DFT results

LDA run on CuCo2Ge2 (copper cobalt germanide) in P2/c, monoclinic finished: density of electronic states g(E) within roughly 0.4 eV on either side of the Fermi level = 0.644 states/eV per atom, maximum spin magnetic moment on a single atom = 0.004 Bohr magnetons
PBEsol run on ErPd2Sn, (110) film, about 9 Å thick (remark: doubtful) finished: density of electronic states g(E) within roughly 0.2 eV on either side of the Fermi level = 2.119 states/eV per atom, spin polarization around the Fermi energy = -76.98 %
LDA run on MgLa3Bi5 in P63/mcm, Ge substituting for Bi (8-fold site), 1 in 20 finished: density of electronic states g(E) within roughly 0.4 eV on either side of the Fermi level = 0.586 states/eV per atom
PBEsol run on ScCu2O4 (scandium copper oxide) in I41/a, tetragonal finished: density of electronic states g(E) within roughly 0.4 eV on either side of the Fermi level = 0.413 states/eV per atom, spin polarization around the Fermi energy = 27.72 %, maximum spin magnetic moment on a single atom = 0.227 Bohr magnetons
HSE06 run on Ti-Co-Al compound Ti2CoAl3 in P63/mmc, hexagonal (remark: doubtful) finished: formation energy = -0.46 eV atom⁻¹
LDA run on Sc-Pd-Al compound Sc2Pd5Al in Pbam, orthorhombic, Co_{Pd} (next to 2 Al, 7 Pd and 4 Sc), sublattice concentration 1/20 finished: density of electronic states g(E) within roughly 0.4 eV on either side of the Fermi level = 0.518 states/eV per atom
HSE06 run on CsMg3CdAs3 (cesium magnesium cadmium arsenide) in Pmm2, orthorhombic, neutral V_{Cs}, 32-atom simulation cell, with respect to the elemental phases (remark: doubtful: it includes the strain energy of another functional's geometry) finished: formation energy = 3.15 eV
HSE06 run on Ga7AlN5P3 in Pm, monoclinic, As_{N} (site 1 of 5), sublattice concentration 1/10 finished: theoretical widest gap in the density of states around EF = 0.256 eV, theoretical E_gap (HOMO-LUMO) = 0.256 eV
rev-vdW-DF2 run on Sc3TaNb2C6 (scandium tantalum niobium carbide) in C2/m, monoclinic, (0 1 0) slab, 4.8-Å-thick slab finished: density of electronic states g(E) within roughly 0.2 eV on either side of the Fermi level = 0.521 states/eV per atom
r2SCAN run on BeZn2Se2Te in P3m1, trigonal, (11-20) slab, 9.9-Å-thick slab finished: theoretical band-gap energy = 2.45 eV
LDA run on ordered CuIn0.5Al0.5SSe in C2, monoclinic, P_{Se}, sublattice concentration 1/10 finished: theoretical widest gap in the density of states around EF = 0.698 eV, theoretical E_gap (HOMO-LUMO) = 0.000 eV
optB88-vdW run on Y-Rh-In compound Y3Rh4In7 in P-1, triclinic finished: density of electronic states g(E) within roughly 0.4 eV on either side of the Fermi level = 0.578 states/eV per atom
r2SCAN run on L12 PdCu3, Bi_{Pd}, sublattice concentration 1/8 finished: a = 3.706 angstrom, average nearest-neighbor distance at the 12-coordinate dopant site = 2.713 angstrom, relative change in mean atomic volume = 2.807 %
SCAN+rVV10 run on UWC2 (uranium tungsten carbide) in Pnma, orthorhombic, (0 0 1) slab, 16.5-Å-thick slab finished: density of electronic states g(E) within roughly 0.2 eV on either side of the Fermi level = 0.975 states/eV per atom
r2SCAN+SOC run on Ru-Pd-Ga compound RuPdGa2 in P4/mmm, tetragonal, (1 1 0) slab, 4.3-Å-thick slab finished: workfunction = 4.80 eV
r2SCAN run on Ca2Co3O8 in C2/m, F substituting for O (site 1 of 3), 1 in 16 finished: a = 10.85 angstrom, unit-cell edge length b = 5.767 angstrom, c = 4.888 angstrom, average nearest-neighbor distance at the 3-coordinate dopant site = 2.055 angstrom, relative change in mean atomic volume = 0.577 %
PET-MAD-S 1.6 (machine-learned potential) run on Ti4InSnC2 (titanium indium tin carbide) in P-6m2, hexagonal (remark: without LO-TO splitting) finished: highest Γ-point phonon frequency = 592 cm⁻¹
r2SCAN run on La-Pt-Zn-Ga compound La2PtZn3Ga4 in P-4m2, tetragonal finished: a = 4.296 angstrom, c = 10.56 angstrom
PET-OMAD-S (machine-learned potential) run on Pd2Au5AgHg in Cm finished: shear modulus (VRH average) = 31.50 GPa, E_Hill = 88.46 GPa, maximum zone-centre vibrational frequency of the computational cell = 165.6 cm⁻¹, enthalpy of mixing ΔH_mix from the C2/m end members Pd2Au5Ag2 and Pd2Au5Hg2 = -2.753 meV atom⁻¹, VRH Poisson's ratio = 0.404, polycrystalline longitudinal sound velocity = 3.422 km s⁻¹
LDA run on YMnAu4 in P4/mmm, (110) surface, 10.0 Å film (remark: doubtful: it includes the strain energy of another functional's geometry) finished: surface energy = 1.45 J/m2
MS-PBEl run on IrRh4Al5 in P4/mmm finished: density of electronic states g(E) within roughly 0.4 eV on either side of the Fermi level = 0.301 states/eV per atom
HSE06+D3(BJ) run on Zr2PS2 in R-3m, rhombohedral, Cl_{S}, sublattice concentration 1/14 finished: density of electronic states g(E) within roughly 0.4 eV on either side of the Fermi level = 0.270 states/eV per atom
PET-OMat-S (machine-learned potential) run on Sc5PtIn4 in P4/mmm finished: wavenumber of the lowest-lying optical phonon at the Brillouin zone centre (negative if imaginary) = 42.15 cm⁻¹
r2SCAN run on In-Cu-Au-Sn compound In2CuAu3Sn3 in P3m1, trigonal finished: theoretical band-gap energy = 0.00 eV